single gas-phase pair of neutral Nb and Ta atoms, most stable electronic state found, E = 0 for the dissociated atoms | scalar-relativistic MP2 (remark: not checked against measurements; lacks spin-orbit coupling, which matters here; less sure, as one determinant describes the pair poorly; far from CCSD(T), as second order isn't enough) | E<sub>int</sub> at R = 2 Å: -7.720 eV